First-principles data

crystal, space group, system, method, result
BaSr3Mg2Sb4, Cm, -, r²SCAN, low-frequency dielectric constant 14.5
TiMo3S6Te2, P3m1, +3% (0001) biaxial strain, r²SCAN+D3(BJ), a-axis lattice constant 3.394 angstrom; lattice parameter c 25.13 angstrom; ρ_calc 5.189 g/cm3; average nearest-neighbor distance ⟨d_NN⟩ 2.493 angstrom; minimum distance from S to its nearest neighbors 2.436 angstrom; largest S–ligand distance in the first coordination shell 2.461 angstrom
VRh3, Pm-3m, -, PET-OMAD-S (machine-learned potential), highest Γ-point phonon frequency of the simulation cell 284.1 cm-1
MoPd2Au2, P-3m1, -, r²SCAN, lowest Γ-point phonon frequency excluding acoustic modes (imaginary reported as negative) 27.92 cm-1
W4MoN5, P-6m2, -, r²SCAN, V/N 10.2 A^3/atom
TiPt5P, P4/mmm, -, LDA, formation energy -0.71 eV atom⁻¹
Heusler HfCu2Al, Fm-3m, -, LDA, density of states N(E) averaged over approximately E_F ± 0.2 eV 0.292 states/eV per atom; ⟨v_F⟩ 7.779 10⁵ m/s
TaTi2Mo9, Immm, -, r²SCAN+SOC, V/N 15.8 A^3/atom
TaPd2Ni, P4/mmm, -, PBEsol, formation energy -0.26 eV atom⁻¹
TiAu2Al, P63/mmc, -, PET-OMat-S (machine-learned potential), lowest Γ-point phonon frequency excluding acoustic modes (imaginary reported as negative) 41.45 cm-1
CrCuTe4, P2/m, -, r²SCAN, net spin moment 0.49 μ_B/atom
GdIr2Ga2, I4/mmm, +1% strain applied along the [001] axis, r²SCAN, net spin moment 1.45 μ_B/atom
MoPtAl2, P4/mmm, -2% biaxial strain in the (001) plane, r²SCAN, strain component in the direction normal to (001) 3.604 %
Ga2AlN2P, Imm2, +1.6% biaxial strain in the (001) plane, r²SCAN, V/N 13.9 A^3/atom
K3La3S3Te2Se, Cm, -, PBEsol, direction-averaged hole mass m_h (harmonic mean) 0.683 m₀; G_VRH 19.72 GPa; Young's modulus (Voigt–Reuss–Hill average) 49.49 GPa; highest Γ-point phonon frequency of the simulation cell 214.3 cm-1; excess enthalpy over a mechanical mixture of R3m KLaSSe and R3m KLaSTe 4.079 meV per atom; isotropic Poisson ratio (VRH) 0.255
Cu2CaCl4, P-42m, -, LDA, formation energy -1.34 eV atom⁻¹